DFT results

Compound  Space group  System  Theory  Remark  Isotropic hyperfine coupling A_iso of the ⁷³Ge nucleus [MHz]  Anisotropic ⁷³Ge hyperfine coupling constant b (A∥ = a + 2b) [MHz]
diamond-cubic germanium  #227  substitutional Fe, at the measured lattice, charge -2, spin 2, about D2d symmetry, nucleus: Ge with 1 Fe at 2.40 Å and 3 Ge at 2.44 to 2.45 Å, 2.4 Å from the atom with the most spin, mean of 4 alike  r2SCAN on HSE06 geometries  the isotropic part lacks core polarization  -4.29  -0.08